Computed values

Task: estimate the BEEF-vdW result for Hf₂Pd₃Ag intermetallic in P4mm, #99 (+1% uniaxial strain along [001], other dimensions held).
Answer: density of states within about 0.2 eV of the Fermi level 0.394 states/eV per atom, energy relative to the unstrained cell 1.179 meV/atom and uniaxial stress, positive in tension 2.081 GPa

Task: estimate the r²SCAN result for V₈NiPd₃ intermetallic in C2/m, #12.
Answer: formation energy -0.1 eV/atom

Q: What does MS2 give for KSr₂NSe in P4/mmm, #123?
A: The formation energy is -0.8 eV/atom.

Q: What does r²SCAN give for K₂RhO₂F in P3̄m1, #164 (remark: without LO-TO splitting)?
A: The highest zone-center phonon is 516 cm-1.

Q: What does SevenNet-l3i5 (machine-learned potential) give for CdGdPtGe₂ (cadmium gadolinium platinum germanide) in I4̄m2, #119?
A: The shear modulus (Hill average) is 16.16 GPa, the Young's modulus (Hill average) is 45.92 GPa, the elastic constant C11 is 105.9 GPa, the elastic constant C12 is 87.40 GPa, the elastic constant C13 is 86.22 GPa and the elastic constant C33 is 141.6 GPa.

Q: What does PBEsol give for ordered In₀.₈Al₀.₂Sb₀.₈As₀.₂ in Imm2, #44?
A: The volume is 32 Å³/atom.

Task: estimate the r²SCAN result for GaAl₂N₂P in Cm, #8 (+1.2% biaxial strain in the (100) plane).
Answer: volume 14 Å³/atom

Task: estimate the HSE06 result for ZnGaAlS₂O₂ in C2, #5 (-2% biaxial strain in the (001) plane).
Answer: volume 16 Å³/atom

Task: estimate the r2SCAN+SOC result for AgTaCu2 in P-6m2.
Answer: volume 15 Å³/atom

Task: estimate the PBEsol+SOC result for Y₂Co₂RhGe (yttrium cobalt rhodium germanide) in C2/m, #12.
Answer: density of states within about 0.2 eV of the Fermi level 0.871 states/eV per atom

Task: estimate the HISS result for Ta₂WO₈ (tantalum tungsten oxide) in Cm, #8.
Answer: theoretical band gap 3.8 eV

Q: What does r²SCAN give for CaMgSe₂ (calcium magnesium selenide) in R3̄m, #166?
A: The volume is 23 Å³/atom.

Task: estimate the PBEsol result for PdInNiSn₂ intermetallic in P3m1, #156.
Answer: theoretical band gap 0.0 eV

Task: estimate the r²SCAN result for Mg₂Pb₃S₃Se₂ in R3̄m, #166 (remark: without LO-TO splitting).
Answer: highest zone-center phonon 303 cm-1

Q: What does LDA give for RbCs₂OCl in P4/mbm, #127?
A: The theoretical band gap is 0.7 eV.

Q: What does SOGGA give for Ba₃Sc₄O₉ (barium scandium oxide) in R3̄, #148?
A: The long-wavelength refractive index (mean over directions) is 2.190 and the birefringence (extraordinary less ordinary index) is 0.070.